indium gallium aluminum phosphide (In₂Ga₃AlP₆) (P4̄m2) / r2SCAN meta-GGA (remark: doubtful) / electron effective mass m*: 0.21 m_e
BaMgN12 (F222) / DFT (PBEsol) / electron effective mass m*: 0.78 m_e
zinc chromate(VI) (P2/c) / r2SCAN meta-GGA / electron effective mass m*: 1.11 m_e
Br₄Cl₂HfK₂ (C2/m) / r2SCAN meta-GGA (remark: doubtful) / electron effective mass m*: 1.68 m_e